DFT results

With RPBE//rev-vdW-DF2, we obtain for Rh(CH2CHCH2)(CO)2* on Si-terminated RhSi(011) (MnP prototype, b < a < c) at a preadsorbed Rh coverage of 20.2 nm⁻² (1.58 nm² surface supercell) (remark: the same calculation in rev-vdW-DF2 missed its lab check on clean surfaces; an adsorbed state may be short-lived; it may split as it lands) an energy of adsorption (negative = exothermic) of -2.48 eV and a ΔΔE_ads vs. clean surface (positive = weaker binding) of -1.45 eV.